Crystal, Case, Functional, Remark, Result
"clean, distorted cubic TaN(100) surface", "surface Ta atom (bonded to 5 N, and to C of the adsorbate; 0.5 Å below the adsorbate-free surface's top heavy atom) beside reacted acetylacetone (enol) (split into C5H7O (on Ta) and OH (on Ta)), coverage 0.65 per nm²", PBEsol ΔSCF on r2SCAN+rVV10 geometries, "its lab check passed, but had no case like this; the thin slab distorts; the surface is metastable, as it has a lower form; the slab is probably too thin, so it may be 0.4 eV off; other products may be lower", Ta 4f7/2 BE shift from the substrate signal -0.55 eV
amorphous SiO2 with 4.1 OH per nm², "Ta atom (in a molecule with no bond to the surface; bonded to 5 N) of intact adsorbed Ta(NMe2)5, coverage 0.69 per nm²", r2SCAN ΔSCF on r2SCAN+rVV10 geometries, "not checked against measurements; one small patch, and a learned potential made the glass; the surface is metastable, as it has a lower form; at best metastable, as a reacted form is lower; less sure for a transition metal in a compound", core-level Ta 4f7/2 binding-energy shift (relative to Ta bonded to 5 N in gaseous Ta(NMe2)5) 0.08 eV; initial-state part of the Ta 4f7/2 shift (relative to Ta bonded to 5 N in gaseous Ta(NMe2)5) 0.67 eV; final-state (screening) part of the Ta 4f7/2 shift (relative to Ta bonded to 5 N in gaseous Ta(NMe2)5) -0.59 eV